DFT results

We ran HSE06 on triclinic Ba2 Pd1 Pt1 S12 [P-1] and found that its mixing energy relative to BaPtS6 and BaPdS6 in the P-1 structure is 0.388 meV atom⁻¹.